At the r2SCAN-D4//ωB97X-D3(BJ) level, the gas-phase dissociation Ru(Me-amd)2(CO)2 → Ru(Me-amd)(CO)2 + Me-amd (Me-amd: N,N'-dimethylacetamidinato) (remark: not checked against measurements) shows a BDE(0 K) of 3.00 eV.
At the CCSD(T)//ωB97X-D3(BJ) level, the gas-phase EI fragmentation pathway SnCl2 + e⁻ → SnCl + Cl⁺ + 2e⁻ (remark: not checked against measurements) shows an E_th (thermochemical, 0 K) of 16.80 eV.
At the r2SCAN level, Hf0.5Zr0.5O2, tetragonal, S.G. P42/nmc, 6.25% of cation sites occupied by Si (on a (111) polar-phase template at -1% epitaxial strain, in its own energetically favored orientation, one Hf15Zr15Si2O64 quasirandom configuration) (remark: the same calculation in r2SCAN+rVV10 missed its lab check; the tetragonal cell is distorted, and is tetragonal only on average) shows a mean static k value at fixed strain of 42.2, a static κ normal to the film at fixed strain, fourfold axis about 55° off the film normal of 49.3, a lowest principal static dielectric constant at constant strain of 20.9, a median principal value of the static relative permittivity tensor, constant strain of 36.3 and a largest principal static dielectric constant at fixed strain of 69.2.
At the r2SCAN+rVV10 level, one Cl2 molecule on free-standing monolayer h-BN with a ten-atom hole (two fused rings) whose 8 rim atoms each carry one H (the relaxed defect's two sides differ, and one is called the upper, in its physisorption well on the upper side) (remark: the molecule can also react with the sheet) shows a height of its centre of mass above the sheet's mid-plane of 3.34 Å, an in-plane radial distance r of the center of mass from the defect center of 2.40 angstrom, an acute angle between the molecule's axis and the sheet's normal of 16 degrees, a sum of the net atomic Bader charges in the molecule of -0.10 e, a nearest Cl–N distance (Cl in the molecule, N in the sheet) of 2.66 angstrom and a nearest Cl–B distance (Cl in the molecule, B in the sheet) of 3.12 angstrom.
According to PBE0-D3(BJ)/SMD//B3LYP-D4 with no outer waters and a literature proton hydration energy, aqueous-phase dissociation according to [Ag(H2O)5]⁺ ⇄ H⁺ + [Ag(OH)(H2O)] + 3 H2O (remark: the same calculation in ωB97M-V/SMD missed its lab check; the method's mean absolute error on like measurements is 4.1 log units; a structure keeps a stray imaginary mode) has an acid ionization constant (pK_a) at 25 °C of 9.6.
According to ωB97M-V/SMD//B3LYP-D4 with no outer waters, [NbOF4(H2O)]- in aqueous media (six-coordinate, distorted octahedral, singlet spin state) has a lowest Nb–F Wiberg bond index of 0.61, a max. WBI(Nb–F) of 0.62, a Wiberg index of the niobium–oxo bond of 1.78 and a Wiberg bond index for Nb–O(aqua) of 0.16.
According to r2SCAN+rVV10, the reaction Ga-O + H2 → Ga-H + H-O of one molecule with one Ga-O bond in InGaZnO4 (amorphous) (at one 1.89 Å bond picked for a low transition state, with the attacked Ga bonded to 5 O, and the leaving O to 2 Ga and 1 Zn at angles of 96° and 149° to the bond, with the molecule beside it, before it reacts) (remark: a learned potential made the glass; other bonds change too) has a r(Ga_attacked–O_leaving) of 1.92 angstrom, a Ga(attacked)–H(attacking, from the molecule) distance of 2.79 angstrom, a H–H separation between the attacking and transferring atoms of the molecule of 0.77 angstrom and an interatomic distance between the departing O and the migrating H of 1.87 angstrom.
According to HISS, O-site Se (Se_O) in m-hafnium(IV) oxide (on O bonded to 4 Hf at 2.20 Å on average, magnetization 1 μB per cell at charge +5 and 0 μB per cell at charge +4) (remark: it has rearranged away from the named sites; one charge is never the lowest (negative U); an unsure charge correction) has a configuration coordinate displacement ΔQ for the +5/+4 transition of 2.77 amu^½ Å and a ΔR_max between charge states +5 and +4 of 0.12 angstrom.